Q: What does scalar-relativistic r2SCAN give for an isolated neutral Rh–Rh atom pair (energetically most favorable electronic state identified)?
A: The ε_HOMO(R = 0.35 Å) is -4.45 eV, the ε_HOMO(R = 0.4 Å) is -4.88 eV, the ε_HOMO(R = 0.45 Å) is -4.74 eV, the ε_HOMO(R = 0.5 Å) is -4.61 eV, the ε_HOMO(R = 0.6 Å) is -4.78 eV and the ε_HOMO(R = 0.7 Å) is -4.14 eV.

Task: estimate the r2SCAN+rVV10 result for the reaction SiH2Cl2(g) → SiH2Cl* + Cl* (dissociative adsorption) at the two atoms of one dimer (bare Si and bare Si) on otherwise bromine-covered silicon (001)-(2×1) surface (2.36 nm² slab cell).
Answer: bond distance of the new Si-Si bond in the product state 2.37 Å and bond distance of the new Cl-Si bond in the product state 2.06 Å